Simulation summary

- monoclinic TaNbO$_{5}$ in Cm, no. 8, (010) surface plane, 9.6 Å thick film: PBE0@PBE calculated direct band gap 4.880 eV
- trigonal ordered Ge$_{0.25}$Si$_{0.75}$ in P3m1, no. 156, P substitutional on Si (PSi) (site 8 of 12), 1 out of 48: PBEsol (remark: doubtful: the moment doesn't fit the electron count, so bands are partly filled on this k-mesh) total spin moment m$_{s}$ of the cell 0.741 μ_B, max. atomic spin moment m$_{s}$ 0.030 μ_B
- zinc-blende SiGe in F-43m, (110) surface, 9.9 Å film, hydrogen-capped: PW91 electron affinity χ 3.37 eV
- SnSe$_{2}$, 2D sheet: BLYP ionization potential (IP) 6.03 eV